First-principles data

According to PBEsol on HSE06 geometries, a substitutional technetium atom (Tc_C) in cubic diamond (C) (charge: 0 e, spin state: S = 1/2, approximate point group: -42m (D_2d)) has a net spin on all the C atoms of 0.28 electrons and a net spin on all the Tc atoms of 0.72 electrons.

At the PBEsol on HSE06 geometries level, Ca on Si's site in 4H-SiC (space group P63mc) (4H polytype, charge -1, spin 1/2, on the quasi-cubic site of Si, about Cs symmetry) shows a net spin on all the C atoms of 0.87 electrons, a net spin on all the Ca atoms of 0.07 electrons and a net spin on all the Si atoms of 0.06 electrons.